Computed values

Formula, Symmetry, Case, Method, Remark, Result, measured
Pt₄Pd₃Sb(100), I4/mmm, 4.0 Å thick layer, r2SCAN meta-GGA, -, DOS near EF (about ±0.2 eV) 1.158 states/eV per atom, -
La6IrO12, R-3, "neutral O vacancy (next to 4 La), 38-atom cell, from the pure elements", DFT (PBEsol), -, formation energy E_f 2.7 eV, -
InAl5P6, C222, -, r2SCAN meta-GGA, -, lattice constant a 5.541 Å; b 16.61 Å; c-axis lattice parameter 5.540 Å, -
NbMo₃S₄Se₄, P6̄m2, "I dopant on a Se site (I_Se) (next to 3 Nb), site fraction 1/16", DFT-LDA, -, DOS near EF (about ±0.4 eV) 0.198 states/eV per atom, -
ZnAs4, P21/c, -, DFT-LDA, -, DOS near EF (about ±0.4 eV) 0.139 states/eV per atom, -
MoIr₂Co, Ama2, -, r2SCAN meta-GGA, -, average volume per atom 13 Å³/atom, -
La₃Co(100), Pnma, 3.5 Å thick layer, HSE06 hybrid DFT, doubtful: it includes the strain energy of another functional's geometry, surface energy 0.9 J/m^2, -
Mg₂CuAs₂O₈(001), P1̄, 18.6 Å thick layer, DFT (PBEsol), -, E_vac − E_VBM 6.9 eV, -
tetragonal CsSrCl₃, -, "Se dopant on a Cl site (Se_Cl) (2-fold site), site fraction 1/18", mTASK, "doubtful: differences from other cells or methods may come from unequal k-meshes, smearings or other settings", largest on-site spin moment 0.555 Bohr magnetons, -
La₃Pt₄Ge₄, Immm, "neutral missing La atom (V_La) (12-fold site), relative to the pure elements, supercell of 33 atoms", PET-OMat-S (machine-learned potential), -, formation energy E_f 3.9 eV, -
ordered Mg₀.₂₅Zn₀.₇₅Se, P4̄3m, "neutral missing Mg atom (V_Mg), 32 atoms per supercell", HSE06 hybrid DFT, doubtful, total spin moment ms of the cell 0.250 Bohr magnetons; largest on-site spin moment 0.033 Bohr magnetons, -
ScHfAg₄, P4/mmm, "neutral Ag-on-Sc antisite (Ag_Sc), relative to the pure elements, supercell of 24 atoms", MACE-MPA-0 (machine-learned potential), -, formation energy E_f 1.4 eV, -
Mg₁₁MnB₄N₁₂, Amm2, two solute atoms far from each other, HSE06 hybrid DFT, "doubtful: the cell, or its vacuum, may be too small for this result", pair interaction energy E_int (negative values indicate attraction) 0.043 eV, -
ordered CdSe₀.₅Te₀.₅, Pmc2₁, -, HISS, -, computed largest eigenvalue gap in the neighborhood of the Fermi level 1.775 eV; computed HOMO-LUMO gap 1.775 eV, -
LaPd₄Zn₈, C2/m, "Ni dopant on a Zn site (Ni_Zn) (14-fold site), site fraction 1/16", r2SCAN+rVV10, -, substitution energy E_sub 0.3 eV, -
Te(001), Pm3̄m, 9.7 Å thick layer, HSE06 hybrid DFT, doubtful, electron work function 4.5 eV, Te (amorphous): work function = 4.95 eV